Calculated properties

elpasolite Cs2KInF6 [Fm-3m] by LDA (remark: doubtful: the k-points may have missed a band edge, or a crossing of bands) => hole eff. mass (directional harmonic avg.) 1.983 m_0
rock-salt CdTe [Fm$\bar{3}$m], -2.25% [110] uniaxial strain, lateral dimensions fixed by PBEsol => DOS within ~0.2 eV of E$_F$ 0.425 states/eV per atom, ⟨v$_F$⟩ 5.943 10⁵ m/s, energy relative to the unstrained structure 4.119 meV atom⁻¹, uniaxial stress σ (positive in tension) -2.038 GPa
ordered Ge$_{1.5}$Si$_{1.5}$N$_4$ [Pm], (001) biaxial strain, ε = +0.8% by r2SCAN => longest center-to-vertex distance in the Ge coordination polyhedron 1.852 angstrom, strain along the (001) plane normal -0.612 %
CMoN2Ta2 [Amm2], shear strain of +3.6% between the [001] and [100] directions by r2SCAN => mean nearest-neighbour distance 2.052 angstrom, min. Ta–1NN distance 2.135 angstrom, longest center-to-vertex distance in the Ta coordination polyhedron 2.207 angstrom
Zr2VRu3Si3 [Amm2] by PBE (remark: doubtful: it includes the strain energy of another functional's geometry) => ΔE$_f$ -0.76 eV per atom
Mo3Cr3Si2 [R32], +3% uniaxial strain along [0001], other dimensions held by r2SCAN => DOS within ~0.2 eV of E$_F$ 0.609 states/eV per atom, energy relative to the unstrained structure 15.26 meV atom⁻¹, uniaxial stress σ (positive in tension) 12.12 GPa
InAl$_3$B$_2$N$_6$ [P3m1], cell parameters taken from GaAl$_3$B$_2$N$_6$ by HSE06@PBE => calculated energy band gap 2.34 eV
BiSe [P2$_1$/c] by PET-OMAD-S (machine-learned potential) (remark: doubtful: it includes the strain energy of another functional's geometry) => ΔE$_f$ -0.19 eV per atom [experimental value: BiSe (P-3m1): formation enthalpy -46.1 kJ/mol (298.15 K)]